Within PBE, YFe3Al9 (space group C2/m) is found to have a calculated E_g sampled on the k-grid (possibly larger than the full-zone gap, set to 0 when less than 0.1 eV) of 0.00 eV.

CsZnCrF6 (space group Imma) was studied in r2SCAN, where its calculated E_g sampled on the k-grid (possibly larger than the full-zone gap, set to 0 when less than 0.1 eV) equals 2.45 eV.